DFT results

| Compound | Symmetry | Method | Result |
|---|---|---|---|
| C16H16O4S | P-1 | r2SCAN+rVV10 | volume 9.1 Å³/atom |
| PtRhSbO6 | P-31c | DFT (r2SCAN) | nearest neighbours (Sb–O) 1.99 Å; nearest neighbours (Pt–O) 2.01 Å; nearest neighbours (Rh–O) 2.07 Å |
| ordered Hf0.5Ti1.5N | C2/m | DFT (r2SCAN) | permittivity at 633 nm (ε1) 2.7; permittivity at 633 nm (ε2) 19 |
| CsRh2O4 | Pmmn | DFT (r2SCAN) | mean Bader basin volume (Cs) 35.9 Å³; mean Bader basin volume (Rh) 11.9 Å³; mean Bader basin volume (O) 12.7 Å³ |